ordered Rb₀.₅Cs₀.₅ScTe₂ (space group P6̄m2, no. 187) | r2SCAN meta-GGA | density: 4.823 g/cc | average nearest-neighbor distance: 3.155 angstrom | unit-cell edge length a: 4.339 angstrom | c-axis length: 17.29 angstrom | mean distance d_avg of the 3 nearest atoms from the Te site: 2.973 angstrom
Zr₂GaN (space group R3̄m, no. 166) | PET-OMat-S (machine-learned potential) | VRH shear modulus G: 66.69 GPa | modulus of elasticity (Hill average): 171.4 GPa | elastic stiffness c11: 231.1 GPa | elastic stiffness c12: 77.84 GPa | elastic stiffness c13: 75.81 GPa | elastic stiffness c33: 277.4 GPa
AgHg₂ScSe₄ (space group I4̄2m, no. 121) | DFT (PBEsol) | θD from the mean sound velocity: 137.9 K
CsNa₂InCl₆ (space group R3, no. 146) | r2SCAN meta-GGA | average volume per atom: 29 Å3/atom
MgTaPt₂ (space group Pmm2, no. 25) | DFT-LDA (remark: doubtful: it includes the strain energy of another functional's geometry) | formation energy: -0.7 eV per atom
CdHgSTe (space group R3m), -1.2% biaxial strain in the (10-10) plane | HISS | calculated band gap Eg: 0.2 eV
LaNiCu₂ (space group R3m, no. 160) | PET-OMat-S (machine-learned potential) | min. optical phonon freq. at Γ (imag. as negative): 72.74 cm^-1
Ru₄Zn₂AlGe (space group P4/mmm, no. 123) | HSE06 hybrid DFT (remark: doubtful: it includes the strain energy of another functional's geometry) | formation energy: -0.3 eV per atom
HfZrSnS6 (space group Cm) | HSE06+D3(BJ) | average volume per atom: 22 Å3/atom
Ti₂Ru₂NiCuAl₂ (space group P4̄m2, no. 115) | optB86b-vdW | average volume per atom: 14 Å3/atom
MnNi₅ (space group Cmmm, no. 65), +2.25% [100]/[010] shear strain | MEAM (force field) | E_strain: 1.879 meV atom⁻¹ | shear component of the stress tensor: 2.398 GPa
Y₃PdZn₃Si₂ (space group P6̄2m, no. 189) | r2SCAN meta-GGA | electrical resistivity at 300 K: 66 μΩ cm